Calculated properties

Crystal & Case & Method & Remark & Result \\
\hline
Ti(CH3CH(CH3)O)4 adsorbed on Si-terminated C49-TiSi2(021) (axes a < c < b) & - & optB88-vdW//rev-vdW-DF2 & the same calculation in rev-vdW-DF2 missed its lab check & E_ads (negative if bound) -2.02 eV; formation energy relative to Ti(s), CH4(g), H2O(g) and H2(g) 1.78 eV \\
bare Ru(0001) vs. amorphous Si3N4, NH2 and NH densities 4.3 and 4.3 nm⁻² & initial uptake of bis(ethylcyclopentadienyl)ruthenium after the inhibitor trimethoxy(propyl)silane (100 Pa; a layer with a one-molecule gap in each cell wherever it stays), partial pressure of the precursor: 10 Pa & transition-state theory on optB88-vdW//r2SCAN+rVV10 (no better than guessing on published processes) & r2SCAN+rVV10 missed its lab check on sticking probabilities; first steps on ideal surfaces, not a film's selectivity; one patch of a glass that a learned potential made; the slab has a lower form; this approach missed its lab check on selectivity; uptake on Si3N4 is rough & decadic logarithm of the uptake rate ratio r(Ru(0001))/r(Si3N4) at 150 °C 20.4; decadic logarithm of the uptake rate ratio r(Ru(0001))/r(Si3N4) at 250 °C 17.5; decadic logarithm of the uptake rate ratio r(Ru(0001))/r(Si3N4) at 350 °C 15.5 \\
β-trisilicon tetranitride & As_i center, charge state +2, 1 unpaired electron, free-carrier scattering neglected, defect concentration 1×10²⁰ cm⁻³, directionally averaged & PBEsol (partly with r2SCAN force constants) + T-matrix and Boltzmann transport & the same calculation in r2SCAN missed its lab check on dopants that give free carriers; the defect's scattering is probably a little low; leaves out scattering by the defect's spin or reorientation; this method makes the pure crystal's conductivity far too high; rough, as an atom is too loosely held to be harmonic & lattice thermal conductivity κL at 200 K 137 W/m·K; lattice thermal conductivity κL at 400 K 75.6 W/m·K; lattice thermal conductivity κL at 600 K 51.3 W/m·K \\
a-TiO2 with a surface OH coverage of 4.1 per nm² & reaction O-H* + Mo(NtBu)2(NMe2)2 → O-Mo(NtBu)(NHtBu)(NMe2)2* (Mo(NtBu)2(NMe2)2 = bis(tert-butylimido)bis(dimethylamido)molybdenum), simulation cell cross-section 1.46 nm² & r2SCAN+rVV10 & one patch of a glass that a learned potential made & product-state length of the newly formed H–N bond 1.02 Å; product-state length of the newly formed Mo–O bond 2.35 Å \\